{"formula": "CePa2O7", "sg": "Immm", "xc": "r2SCAN+rVV10", "compression modulus [GPa]": 250}
{"formula": "ZnNiAs2O7", "sg": "P21/c", "xc": "r2SCAN+U", "compression modulus [GPa]": 115}